Calculated properties

Task: estimate the r²SCAN on HSE06 geometries result for the Nb_Ga defect in hexagonal GaN (charge 0, spin 1, about C3v symmetry, nucleus: Nb with 4 N at 2.06 to 2.16 Å, part of the defect and with the most spin) (remark: not checked against measurements).
Answer: nuclear quadrupole coupling constant for niobium-93 -15.5 MHz

Task: estimate the DFT-PBEsol result for the band of the bend of GeH bonded to three Si (2 modes per cell) at the reacting site before the step Cl* + H* → HCl(g) (at two top atoms that face each other across a trough (Ge-Cl and Ge-H)) on otherwise H-terminated Si(110) (1.3 nm² cell) (remark: not checked against measurements; rough, from few k-points).
Answer: sum of the two in-plane components of the infrared intensity per cell 450 km/mol

Q: What does optB86b-vdW on r²SCAN geometries give for the Ni_Si defect in TiSi [Pnma, #62] (rich limits set by the pure elements or spontaneous vacancies, ignoring other compounds) (remark: not checked against measurements)?
A: The heat of solution of bulk nickel at the Ti-rich limit is -0.73 eV and the heat of solution of bulk nickel at the Si-rich limit is 0.82 eV.

Task: estimate the transition-state theory on r²SCAN+rVV10 with PBEsol's prefactor result for a single Sb adatom on the Pd(111) surface (remark: this method missed its lab check on barriers; the slab's magnetism may be an artefact).
Answer: jump rate per path along the easiest diffusion direction at 25 °C 1e+10 s⁻¹, jump rate per path along the easiest diffusion direction at 100 °C 3e+10 s⁻¹ and jump rate per path along the easiest diffusion direction at 250 °C 1e+11 s⁻¹